Sc2Hf2Co3 (space group R-3m), Zr_Sc, site fraction 1/8 / r2SCAN+SOC / substitutional energy 0.19 eV
Ag3In4Sn (space group P3m1), Ga_In (next to 3 Ag and 9 In), site fraction 1/16 / DFT-LDA (remark: doubtful) / average DOS within approximately ±0.4 eV of the Fermi level 0.373 states/eV per atom
Mg3Pt12Bi (space group P4/mmm), Ag substituting for Pt (site 3 of 5), 1 in 24 / PET-OMat-S (machine-learned potential) / substitutional energy 0.58 eV
stannite-type Cu2HgSnTe4, P_Hg, site fraction 1/4 / r2SCAN meta-GGA / a-axis lattice constant 6.281 angstrom / lattice constant c 12.26 angstrom / ⟨dNN⟩ (dopant site, 4-fold coordination) 2.749 angstrom / change in cell volume per atom -0.179 %
Ni5CuAl4 (space group P4/mmm), (101) surface plane, 11.3 Å thick layer / r2SCAN meta-GGA / work function φ 4.26 eV
B2 TiRu, La_Ti, 25% La doping / DFT-LDA / average DOS within approximately ±0.4 eV of the Fermi level 0.600 states/eV per atom
Pd4Ag5Sn3 (space group P3m1), Cd_Ag (site 2 of 5), site fraction 1/20 / r2SCAN-L (remark: doubtful: it includes the strain energy of another functional's geometry) / substitutional energy -0.07 eV
Pd3In (space group Pm-3m) / r2SCAN meta-GGA / bulk modulus B 162 GPa